Computed values

1. C₆H₁₂O₆Re₂S₂ in P-1: DFT (r2SCAN) theoretical VBM–CBM gap 2.37 eV
2. Fe4MnAl2 in R-3m, at 2 GPa: DFT-PBEsol (remark: doubtful) density of electronic states g(E) within roughly 0.2 eV on either side of the Fermi level 1.021 states/eV per atom
3. Ge₂MgSc₂ in P4/mbm, +1.5% shear strain between [001] and [110]: DFT (r2SCAN) density of electronic states g(E) within roughly 0.2 eV on either side of the Fermi level 0.282 states/eV per atom, ΔE vs. the undeformed cell 1.082 meV per atom, σ_shear 1.201 GPa
4. Ti4NbW3Cu4 in P-1: DFT (r2SCAN) density of electronic states g(E) within roughly 0.4 eV on either side of the Fermi level 0.636 states/eV per atom, energy relative to the I4mm ordering 1.232 meV per atom
5. LiAg2SbSe4 in I-4: DFT (LDA) (remark: doubtful: it includes the strain energy of another functional's geometry) E_form -0.24 eV atom⁻¹
6. MnNi₆Sc₄Ti in P-3m1: PET-OMat-S (machine-learned potential) E_form -0.43 eV atom⁻¹
7. Co2NiO3 in P-3m1: SevenNet-l3i5 (machine-learned potential) (remark: not the ground state; doubtful: it relaxed to a cell whose proportions differ from the given one's by over 8%) bulk modulus B 138 GPa
8. GaIrLaSi in Cmcm: DFT (r2SCAN) minimum optical phonon frequency ω_min at the Γ point (imaginary modes negative) 55.71 cm^-1
9. Co₄FePt₄ in I4/mmm: DFT-PBEsol total magnetic moment per atom 1.28 μB/atom
10. Cl₆HgRbTl in P312: PET-OMAD-S (machine-learned potential) (remark: without LO-TO splitting) highest phonon wavenumber at q = 0 (without LO–TO splitting) 240 cm^-1
11. C₁₀H₆Cl₂AgI₄N₂ in P-1: r2SCAN+D3(BJ)-ATM density of electronic states g(E) within roughly 0.4 eV on either side of the Fermi level 0.114 states/eV per atom
12. Pt4S in P-421c: SevenNet-l3i5 (machine-learned potential) maximum zone-centre phonon frequency ω_max of the modelled cell 307.8 cm^-1